First-principles data

| compound | system | method | remark | result |
|---|---|---|---|---|
| low-density non-crystalline InGaZnO₄ (mass density 4.75 g/cm³) | Zn atom (bonded to 4 O; 3.79 Å from the defect) at an O vacancy holding one H (charge -1; as H on metal; the missing O was bonded to 1 In, 1 Ga and 1 Zn; nearest metals Zn at 1.6 Å, Ga at 2.0 Å, In at 2.5 Å, Ga at 3.2 Å and Zn at 3.7 Å) | HSE06 on r²SCAN geometries | such values missed their lab check; a learned potential made the glass; metals trap two of the electrons, and in HSE06 such forms are almost never as stable as charge +1 | ⁶⁷Zn C_Q -10.7 MHz |
| amorphous In-Zn oxide (In:Zn = 1:3) | Zn atom (bonded to 4 O at 1.95 to 2.09 Å), defect-free, quenched sample 1 | LAK on r²SCAN geometries | such values missed their lab check; a learned potential made the glass | ⁶⁷Zn C_Q 22.5 MHz |
| In-Ga-Zn oxide (amorphous, 1:3:6 metal atomic ratio) | Zn atom (bonded to 4 O; 3.15 Å from the defect) at an O vacancy holding one H (charge -1; as H on metal; the missing O was bonded to 1 In and 2 Zn; nearest metals Zn at 1.8 Å, In at 2.1 Å, Zn at 2.8 Å, Zn at 2.8 Å and Zn at 3.0 Å) | r²SCAN | such values missed their lab check; a learned potential made the glass; it may ionize in a larger cell; metals trap two of the electrons, and in HSE06 such forms are almost never as stable as charge +1 | ⁶⁷Zn C_Q 22.2 MHz; asymmetry parameter of the nuclear quadrupole interaction 0.65 |
| amorphous In-Zn oxide (In:Zn = 1:2) | Zn atom (bonded to 4 O; 2.58 Å from the defect) at interstitial H (charge +1; as a hydroxyl; nearest metals Zn at 2.4 Å, Zn at 2.6 Å, Zn at 2.6 Å, In at 2.7 Å and In at 2.8 Å) | LAK on r²SCAN geometries | such values missed their lab check; a learned potential made the glass | ⁶⁷Zn C_Q 19.2 MHz |